DFT results

Q: What does TASK give for substitutional C on an O site with added H near the amorphous HfO₂/amorphous InGaZnO₄ interface (z = 0.9 Å into amorphous InGaZnO₄, with z = 0 at interface 1) (remark: one site in one model; one charge is only metastable; the glass itself may hold the carrier; includes a wider rearrangement of the stack; the same calculation in HSE06 missed its lab check)?
A: The +1/0 trap level above the valence band edge of amorphous InGaZnO₄ is 2.71 eV.

Task: estimate the harmonic transition-state theory on RPBE//rev-vdW-DF2 result for the reaction Co(CO)3(NO)* → Co(CO)3* + NO* on Si-terminated CoSi2(111) precovered with 5.4 I per nm² (1.12 nm² cell) (remark: only an estimate, as no saddle converged; may be too fast, as any rise to the separated fragments isn't counted).
Answer: common logarithm of the reaction probability per surface collision from the gas phase at 300 °C, layer blocking not included -29.8